First-principles data

When CaZr2F10 (space group C2/c) is calculated with r2SCAN, the minimum Zr–F interatomic distance is 1.99 Å and the minimum Ca–F interatomic distance is 2.26 Å.